DFT results

1. HfTaNb in #107, (100) surface, film thickness 5.0 Å: HSE06 workfunction 3.49 eV
2. MgTaGe, (001) slab, ~14 Å thick, indexed on the ordered crystal's axes, outermost Mg replaced by Cd: SOGGA workfunction 4.39 eV